Simulation summary

| Crystal | Space group | System | Functional | Result |
|---|---|---|---|---|
| tetragonal RbAlHf2O6 | #123 | - | GGA-PBEsol | elastic stiffness constant C33 392.2 GPa; elastic stiffness constant C44 49.81 GPa; ν_H 0.270; v_L (polycrystal) 6.424 km s⁻¹; transverse sound velocity v_t of the polycrystalline aggregate 3.604 km s⁻¹; elastic Debye temperature θ_D 493.7 K |
| cubic Fe5Al3 | #229 | +2% (001) biaxial strain | GGA-PBEsol | magnetic moment 0.57 Bohr magnetons per atom |